DFT results

At the HSE06 ΔSCF level, a Ge atom (bonded to 1 F at 1.73 Å, 1 O at 1.74 Å and 2 Ge at 2.43 to 2.47 Å; bonded to the added F; 0.9 Å into the Ge from the interface) at a Ge dangling bond (backed by two Ge and one O) with added F (charge 0; 0.1 Å into the Ge from the interface) in a stack of Ge(001)–GeO2 interface (remark: atoms' shifts narrowly missed their lab check; one small model of the interface) shows a Ge 2p core-level shift relative to the same atom in the defect-free structure of 0.58 eV.
At the HSE06 ΔSCF on r2SCAN geometries level, the point defect Ir_Ge in diamond-cubic Ge (at the measured lattice, charge -1, atom: Ge with 1 Ir at 2.35 Å and 3 Ge at 2.44 to 2.49 Å, 2.3 Å from the defect) (remark: such values missed their lab check; the ground state's spin is unsure; one k-point can split like atoms by about 0.3 eV) shows a Ge 2p core-level shift relative to the perfect crystal of -0.40 eV.
According to r2SCAN ΔSCF on HSE06 geometries, a Ge atom (bonded to 3 Si at 2.41 to 2.46 Å; 3.5 Å from the defect's centre; 0.5 Å into the Si0.5Ge0.5 from the interface) at a Si vacancy (charge -2; 2.0 Å into the Si from the interface) in a stack of coherent Si0.5Ge0.5/Si(001) heterostructure with Si0.5Ge0.5 strained to the substrate (remark: atoms' shifts narrowly missed their lab check; one small model of the interface) has a Ge 2p core-level shift relative to the same atom in the defect-free structure of -1.06 eV.